First-principles data

α-cristobalite SiO2(101) with 4.9 single Si-OH groups per nm², reaction O-La(C5H5)2* + O3 → O-La(C5H5)(C5H5O3)* (oxidant's insertion; following O-H* + LaCp3 → O-La(C5H5)2* + CpH; the grafted La is bonded to two O and two OH of the surface), A = 1.63 nm² per surface cell by rev-vdW-DF2//r²SCAN+rVV10 (remark: not checked against measurements; one determinant describes ozone poorly; other bonds change too) => activation energy referenced to an intermediate 0.61 eV, transition-state energy relative to the separated reactants -0.25 eV, barrier for the back reaction out of an intermediate 0.58 eV